Simulation summary

- vacancy-compensated Dy-doped Pca2₁ Hf₀.₅Zr₀.₅O₂, Dy on 18.8% of cation sites and vacancies on 4.69% of O sites, zero external stress, random alloy modelled by one Hf₁₃Zr₁₃Dy₆O₆₁ SQS: r²SCAN+rVV10 (remark: the polar phase is strongly distorted; a more distorted form of the stress-free polar phase is lower) mean Born effective charge of Dy 3.97 e, mean Born effective charge of Hf 5.15 e, mean Born effective charge of Zr 5.23 e, mean Born effective charge of O -2.60 e
- vacancy-compensated Dy-doped Pca2₁ ZrO₂, Dy on 18.8% of cation sites and vacancies on 4.69% of O sites, zero external stress, random alloy modelled by one Zr₂₆Dy₆O₆₁ SQS: r²SCAN+rVV10 (remark: the polar phase is strongly distorted; a more distorted form of the stress-free polar phase is lower) mean Born effective charge of Dy 3.95 e, mean Born effective charge of Zr 5.30 e, mean Born effective charge of O -2.65 e
- dysprosium-doped HfO₂, monoclinic P21/c polymorph, 18.8% cation-site substitution, 4.69% of O sites vacant as compensation, zero external stress, random alloy modelled by one Hf₂₆Dy₆O₆₁ SQS: r²SCAN+rVV10 mean Born effective charge of Dy 3.89 e, mean Born effective charge of Hf 5.04 e, mean Born effective charge of O -2.53 e
- polar orthorhombic (Pca21) ZrO2 with Dy on 6.25% of the cation sites and compensating vacancies on 1.56% of the O sites, stress-free, one quasi-random Zr30Dy2O63 cell: r²SCAN+rVV10 mean Born effective charge of Dy 4.00 e, mean Born effective charge of Zr 5.34 e, mean Born effective charge of O -2.67 e
- vacancy-compensated Dy-doped Pca2₁ Hf₀.₅Zr₀.₅O₂, Dy on 12.5% of cation sites and vacancies on 3.12% of O sites, zero external stress, random alloy modelled by one Hf₁₄Zr₁₄Dy₄O₆₂ SQS: r²SCAN+rVV10 mean Born effective charge of Dy 3.97 e, mean Born effective charge of Hf 5.17 e, mean Born effective charge of Zr 5.28 e, mean Born effective charge of O -2.61 e